Rh5CoAl4, (110) film, about 8 Å thick; r²SCAN; density of states within about 0.2 eV of the Fermi level 0.530 states/eV per atom; spin polarisation near the Fermi level -17.31 %; largest spin moment on one atom 2.304 μB
Ni3Cu2Ga [Cmmm], (0 1 0)-oriented surface, 10.9 Å film; r2SCAN+rVV10; density of states within about 0.2 eV of the Fermi level 0.584 states/eV per atom
Mg3Ga [P-6m2], (11-20)-oriented surface, 6.4 Å film; PBEsol; density of states within about 0.2 eV of the Fermi level 0.386 states/eV per atom
Ta6Nb, (100) film, about 10 Å thick ({210} on the underlying cubic axes), with Zr for the outermost Ta; HSE06; density of states within about 0.2 eV of the Fermi level 1.047 states/eV per atom
TiCo2Al2 [I4mm], (1 1 0)-oriented surface, 11.9 Å film; r2SCAN+rVV10; density of states within about 0.2 eV of the Fermi level 0.706 states/eV per atom
TaCo3 [I4/mmm]; HSE06; density of states within about 0.2 eV of the Fermi level 0.422 states/eV per atom
LaYAsSb [R3m]; HSE06; density of states within about 0.2 eV of the Fermi level 0.082 states/eV per atom
Ti4Nb4Zn [I4/mmm], (1 0 0)-oriented surface, 4.7 Å film; r²SCAN; density of states within about 0.2 eV of the Fermi level 1.247 states/eV per atom
YZrBi [I4/mmm], (1 0 0)-oriented surface, 8.5 Å film; r²SCAN; density of states within about 0.2 eV of the Fermi level 1.277 states/eV per atom
Ag2In [Cmcm], (0 0 1)-oriented surface, 12.0 Å film; r²SCAN; density of states within about 0.2 eV of the Fermi level 0.275 states/eV per atom
AgZn4 [Immm]; r²SCAN; density of states within about 0.2 eV of the Fermi level 0.234 states/eV per atom
AlB2-type hafnium diboride [P6/mmm]; r²SCAN; density of states within about 0.2 eV of the Fermi level 0.100 states/eV per atom
PdNi4 [C2/m]; LDA; density of states within about 0.2 eV of the Fermi level 1.709 states/eV per atom; spin polarisation near the Fermi level -79.90 %; largest spin moment on one atom 0.657 μB
Sc2BiSe [R-3m], (10-10)-oriented surface, 5.7 Å film; r2SCAN+D3(BJ); density of states within about 0.2 eV of the Fermi level 0.586 states/eV per atom
ZrCuSn [P-6m2]; HISS; density of states within about 0.2 eV of the Fermi level 0.351 states/eV per atom
CrZn4 [I4/m], (1 1 0)-oriented surface, 4.2 Å film; HSE06; density of states within about 0.2 eV of the Fermi level 0.347 states/eV per atom; spin polarisation near the Fermi level -6.23 %; largest spin moment on one atom 3.832 μB